Computed values

| Crystal | Space group | Case | Functional | Result |
|---|---|---|---|---|
| ordered Mg₀.₅Zn₀.₅O | P3m1 | - | MACE-MPA-0 (machine-learned potential) | mean atomic volume 12.3 Å3/atom |
| ordered FeSe₀.₅Te₀.₅ | P6̄m2 | [11̄00] axis strained uniaxially by +3% | PBEsol | density of states within about 0.2 eV of the Fermi energy 0.989 states/eV per atom; DOS spin polarization near EF -29.40 %; maximum site-projected spin moment 1.752 μB; elastic strain energy 4.617 meV/atom; σ (uniaxial, tension positive) 3.137 GPa |
| HgBe₅Te₆ (mercury beryllium telluride) | Cm | - | PET-MAD-S 1.6 (machine-learned potential) | arithmetic mean of the Voigt and Reuss shear moduli 31.21 GPa; Hill Young's modulus EH 78.21 GPa; Poisson's ratio (Hill) 0.253; polycrystalline longitudinal sound velocity 4.064 km s⁻¹; transverse sound velocity vt of the polycrystalline aggregate 2.337 km s⁻¹; Debye temperature (elastic) 266.1 K |
| SbGaPAs | R3m | - | PET-OMAD-S (machine-learned potential) | mean atomic volume 26.6 Å3/atom |